First-principles data

According to r2SCAN, Mg3Ge9B36C [R3m] has a piezoelectric d coefficient for hydrostatic loading of 5.3 pC/N, a minimum principal strain per unit electric field along the polar axis of -0.6 pC/N, a maximum shear piezoelectric coefficient of 5.2 pC/N and a highest piezoelectric coupling k² for thickness-shear vibration of 2.4 %.